With r2SCAN meta-GGA, we obtain for a neutral Rh vacancy (8-fold site) in Hf3Rh4In (R-3m) (32-atom cell) a D(E) averaged from about 0.4 eV below to about 0.4 eV above EF of 0.591 states/eV per atom.
Calculations on Cl(Se) (site 1 of 4) in ordered Mg0.25Cd0.75Se (P3m1) (1 of 16 replaced) with AM05 yield a calculated largest spacing between adjacent energy levels near the Fermi level of 0.794 eV and a calculated E_LUMO − E_HOMO of 0.000 eV.
With DFT (PBEsol), we obtain for the (11-20) surface of InAl4AsSb4 (R3m) (6.5 Å film) a conduction band minimum below the vacuum level of 4.89 eV.
With rMS-RPBEl, we obtain for the (11-20) BaSrPtZn surface (R3m) (8.9 Å thick film) a calculated electronic band gap of 0.00 eV.
With rVV10, we obtain for Mg(S) (site 1 of 2) in S (P3_2) (1 of 27 replaced) an energy of substitution of -1.25 eV.
Calculations on Fe2CoPd3 (P4/mmm) with EAM (force field) yield a lowest zone-center optical phonon frequency (negative if imaginary) of 81.77 1/cm.
Calculations on SrGaN (P4/nmm) with vdW-DF2 yield a D(E) averaged from about 0.2 eV below to about 0.2 eV above EF of 0.166 states/eV per atom.
Calculations on a sheet of ScInTe3 (Cmc21) (2 layers) with HSE03 yield a conduction band minimum below the vacuum level of 4.45 eV.
With DFT (PBEsol), we obtain for the (110) Ni8Cu surface (I4/mmm) (5.2 Å thick film) a γ_surf of 2.69 J m⁻².
Calculations on RuCo4NiCu2 (Immm) with SevenNet-l3i5 (machine-learned potential) yield a Voigt–Reuss–Hill shear modulus of 75.95 GPa, a Hill Young's modulus EH of 205.1 GPa, a maximum zone-centre phonon frequency ω_max of the modelled cell of 295.5 1/cm, an isotropic Poisson ratio (VRH) of 0.350, a longitudinal wave velocity of the polycrystalline aggregate of 5.912 km/s and a S-wave velocity of the polycrystalline material of 2.836 km/s.
Calculations on a neutral Al-on-Co antisite in CoAl2 (P4/mmm) (24-atom cell, Al-rich) with MACE-MPA-0 (machine-learned potential) yield a ΔEf of 0.98 eV.
With HSE06 hybrid DFT, we obtain for SrPb2O2Cl2 (C2/m) a calculated largest spacing between adjacent energy levels near the Fermi level of 3.378 eV and a calculated E_LUMO − E_HOMO of 3.378 eV.
With HSE06 hybrid DFT, we obtain for Ti(Ag) in AgBC4N4 (P-43m) (1 of 4 replaced) a calculated largest spacing between adjacent energy levels near the Fermi level of 3.107 eV, a total magnetization of the cell of 1 μ_B and a largest single-site spin moment (m_max) of 0.955 μ_B.
Calculations on Hf substituting for Ta in GdTaO4 (P2/c) (12.5% Hf) with HSE06 hybrid DFT yield a calculated largest spacing between adjacent energy levels near the Fermi level of 4.680 eV, a calculated E_LUMO − E_HOMO of 0.734 eV, a total magnetization of the cell of 55 μ_B and a largest single-site spin moment (m_max) of 6.942 μ_B.
Calculations on the (10-10) surface of CaMgCu (P-62m) (13.0 Å film) with r2SCAN+D3(BJ)-ATM yield a γ_surf of 0.98 J m⁻².
Calculations on the (100) Rh3Cu surface (I4/mmm) (9.3 Å thick film) with r2SCAN meta-GGA yield a γ_surf of 2.39 J m⁻².
Calculations on the (11-20) delafossite PdCoO2 surface (4.2 Å thick film) with DFT-LDA yield a D(E) averaged from about 0.2 eV below to about 0.2 eV above EF of 0.910 states/eV per atom, a spin polarization near the Fermi level of -43.10 % and a largest single-site spin moment (m_max) of 1.475 μ_B.
Calculations on the (10-10) ZrCu2Sn surface (P6_3/mmc) (11.1 Å thick film) with DFT (PBEsol) yield a γ_surf of 1.94 J m⁻².
With r2SCAN meta-GGA, we obtain for Pd3Ag2Hg2 (C2/c) (remark: doubtful: the cell and its end members may not have kept one structure) a ΔH_mix relative to Pd3Ag4 (Immm) and Pd3Hg4 (Immm) of -38.06 meV/atom.
With MGGAC, we obtain for Ba2LuInO5 (Cm) (remark: doubtful) a harmonic mean of the directional hole effective masses of 3.980 m₀.
Calculations on Ag(Pd) in PdAl2 (Fm-3m) (1 of 8 replaced) with DFT (PBEsol) yield a D(E) averaged from about 0.4 eV below to about 0.4 eV above EF of 0.386 states/eV per atom.
Calculations on Pd(Cu) in chalcopyrite CuBSe2 (10% Pd substitution) with PBEsol+DMFT yield a maximum PM-phase persistent d-shell moment of 0.048 μ_B and a largest unscreened (instantaneous) d-shell local moment of 0.451 μ_B.
With DFT-LDA, we obtain for MgCdSeTe (Cc) a harmonic mean of the directional hole effective masses of 0.263 m₀.
Calculations on the (001) surface of Ni5Ga6 (Immm) (5.9 Å film) with vdW-DF-C09 yield an electron work function of 4.63 eV.